{"compound": "ordered CdS0.8Se0.2", "space_group": "I4/m", "system": "uniaxial strain ε = -2% along [001]", "method": "mBJ", "E_onset (α = 10 μm⁻¹) [eV]": 3.432, "R at 589 nm [%]": 21.48, "real refractive index (589 nm)": 2.728, "absorption index k at 589 nm": 0.002, "real refractive index (193 nm)": 1.749, "absorption index k at 193 nm": 1.752}